{"compound": "magnesium cadmium oxide MgCd3O4", "space_group": "Pmmm, #47", "system": "-1.5% biaxial strain in the (001) plane", "method": "TPSS", "DOS near EF (about ±0.2 eV) [states/eV per atom]": 0.067}
{"compound": "L12 Pt3Ga", "space_group": "Pm-3m", "method": "mBEEF", "DOS near EF (about ±0.2 eV) [states/eV per atom]": 0.533, "average Fermi velocity [10⁵ m/s]": 3.790}